Calculated properties

At the PBEsol level, ordered In0.8Ga0.2As0.2Sb0.8 (space group Imm2) (-1.2% biaxial strain in the (001) plane) shows a strain energy of 1.919 meV/atom and a mean biaxial stress (tension positive) of -0.810 GPa.
According to PBEsol, MoPAs (space group Cmc2_1) (-1.5% biaxial strain in the (001) plane) (remark: without LO-TO splitting) has a highest phonon wavenumber at q = 0 (without LO–TO splitting) of 449 1/cm.
According to LDA, the Sc-Li-Ga compound ScLiGa2 (space group R-3m) (on the lattice of ScCuGa2) has a theoretical bandgap energy of 0.00 eV.
At the r2SCAN level, ordered Mg0.125Zn0.875S0.75Se0.25 (space group P3m1) shows a formation enthalpy of -1.03 eV per atom.
At the BEEF-vdW level, the Y-Cu-Pd-In compound YCuPdIn (space group F-43m) shows a density of states N(E) averaged over approximately EF ± 0.2 eV of 0.619 states/eV per atom and a mean Fermi velocity ⟨vF⟩ of 5.458 10⁵ m/s.
At the r2SCAN level, Sn6STe5 (space group P-3m1) (-4.5% biaxial strain in the (10-10) plane) shows a volume of 29.4 Å³/atom.
According to PBEsol, Y2Sc2AlN5 (yttrium scandium aluminum nitride) (space group R3m) (-2% uniaxial strain along [1-100]) has a softest optical mode frequency at q = 0 (negative if unstable) of 102.8 1/cm.
At the PBEsol+SOC level, MgSn5 (space group P-62m) shows a formation enthalpy of -0.05 eV per atom.
At the r2SCAN level, zinc-blende Si0.5Ge0.5 (+0.75% uniaxial strain along [110]) shows a volume of 21.4 Å³/atom.
According to rVV10, HfZrTiTeSe5 (space group P1) (on the lattice of HfZrTiTeS5) (remark: without LO-TO splitting) has a highest phonon wavenumber at q = 0 (without LO–TO splitting) of 254 1/cm.
At the HSE06 level, ordered Sn0.5Si0.5C3 (space group P3m1) shows a density of states N(E) averaged over approximately EF ± 0.2 eV of 0.120 states/eV per atom, a G_Hill of 132.5 GPa, a Young's modulus (Voigt–Reuss–Hill average) of 330.8 GPa, an elastic stiffness c11 of 370.9 GPa, an elastic stiffness c12 of 101.8 GPa and an elastic stiffness c13 of 104.7 GPa.
According to HISS+SOC, La2PdSi (lanthanum palladium silicide) (space group Amm2) has a theoretical bandgap energy of 0.00 eV.
According to r2SCAN+D3(BJ)-ATM+SOC, L12 HfPt3 (-1.5% biaxial strain in the (001) plane) has a density of states N(E) averaged over approximately EF ± 0.2 eV of 0.053 states/eV per atom, a strain energy of 9.327 meV/atom and a mean biaxial stress (tension positive) of -6.446 GPa.
According to r2SCAN, RbAlPH (space group P63mc) (-3% biaxial strain in the (0001) plane) has a softest optical mode frequency at q = 0 (negative if unstable) of 63.78 1/cm.
According to LDA, SrZnSeO5 (space group C2/c) (remark: doubtful: it includes the strain energy of another functional's geometry) has a formation enthalpy of -1.80 eV per atom.
At the HSE06 level, the Sr-Mg-Pt-Sn compound SrMgPt2Sn (space group I-4m2) (remark: doubtful: it includes the strain energy of another functional's geometry) shows a formation enthalpy of -0.88 eV per atom.